- AuAs3O8 in C2/m, no. 12: DFT-r2SCAN average nearest-neighbor distance ⟨dNN⟩ 1.724 Å, a 8.087 Å
- YAlO3 (yttrium monoaluminate) in Imma, no. 74, under uniaxial strain of -3% in the [100] direction, other dimensions fixed: DFT-r2SCAN average nearest-neighbor distance ⟨dNN⟩ 1.939 Å, shortest Y–neighbor distance in the first coordination shell 2.226 Å, maximum first-shell bond length around yttrium 2.329 Å
- ordered CaHg0.5Zn0.5Se2 in R3m, no. 160, at the lattice parameters of Ca2HgZnS4: DFT-r2SCAN average nearest-neighbor distance ⟨dNN⟩ 2.547 Å, mean first-shell distance ⟨R⟩ for the Se site 2.578 Å
- Cd4HgTe5 in R3m, +3% shear strain between [11-20] and [0001]: DFT-r2SCAN average nearest-neighbor distance ⟨dNN⟩ 2.836 Å, shortest Hg–neighbor distance in the first coordination shell 2.840 Å, maximum first-shell bond length around mercury 2.850 Å
- ZnNbF6 in P312, no. 149, +2.4% biaxial (0001) strain at constant perpendicular cell length: DFT-r2SCAN average nearest-neighbor distance ⟨dNN⟩ 1.998 Å, shortest Nb–neighbor distance in the first coordination shell 1.991 Å, maximum first-shell bond length around niobium 1.991 Å
- CuGa3P2Se2 in P-4m2, no. 115, at the lattice parameters of CuAl3P2Se2: DFT-r2SCAN average nearest-neighbor distance ⟨dNN⟩ 2.374 Å, ⟨dNN⟩ (Ga site, 4-fold coordination) 2.390 Å
- Rh2Pd3 in I4/mmm, no. 139, at the lattice parameters of Rh2Ni3: DFT-r2SCAN average nearest-neighbor distance ⟨dNN⟩ 2.558 Å, ⟨dNN⟩ (Pd site, 12-fold coordination) 2.579 Å
- VW2N3 in Cm, on the lattice of TaW2N3: DFT-r2SCAN average nearest-neighbor distance ⟨dNN⟩ 2.175 Å, ⟨dNN⟩ (V site, 6-fold coordination) 2.202 Å
- MgCd2ZnO4 in R3m, +3.6% shear strain between [0001] and [11-20]: DFT-HSE06 average nearest-neighbor distance ⟨dNN⟩ 2.041 Å, shortest O–neighbor distance in the first coordination shell 1.946 Å, maximum first-shell bond length around oxygen 2.196 Å
- Ga2TaBiO8 in Cmmm, on the lattice of Ga2TaSbO8: DFT-r2SCAN average nearest-neighbor distance ⟨dNN⟩ 1.963 Å, ⟨dNN⟩ (Bi site, 6-fold coordination) 2.072 Å
- TiCuB in P-3m1, on the lattice of TiAuB: DFT-r2SCAN average nearest-neighbor distance ⟨dNN⟩ 2.289 Å, ⟨dNN⟩ (Cu site, 12-fold coordination) 2.912 Å
- Lu2S2Te in P-3m1, no. 164, at the lattice parameters of La2S2Te: DFT-r2SCAN average nearest-neighbor distance ⟨dNN⟩ 2.904 Å, ⟨dNN⟩ (Lu site, 4-fold coordination) 2.794 Å
- galena (PbS) in Fm-3m, +2% biaxial strain in the (111) plane, other dimensions held: DFT-PBEsol average nearest-neighbor distance ⟨dNN⟩ 2.991 Å, shortest S–neighbor distance in the first coordination shell 2.991 Å, maximum first-shell bond length around sulfur 2.991 Å
- AgSbS in Pmn21, no. 31, at the lattice parameters of CuSbS: DFT-PBEsol average nearest-neighbor distance ⟨dNN⟩ 2.402 Å, ⟨dNN⟩ (Ag site, 6-fold coordination) 2.549 Å
- WSSe in P-6m2, +1.2% shear strain between [1-100] and [0001]: HSE06+D3 average nearest-neighbor distance ⟨dNN⟩ 2.453 Å, shortest S–neighbor distance in the first coordination shell 2.403 Å, maximum first-shell bond length around sulfur 2.404 Å
- LaCuS2 in P3m1, +1.5% shear strain between [0001] and [1-100]: DFT-HSE06 average nearest-neighbor distance ⟨dNN⟩ 2.478 Å, shortest La–neighbor distance in the first coordination shell 2.802 Å, maximum first-shell bond length around lanthanum 2.951 Å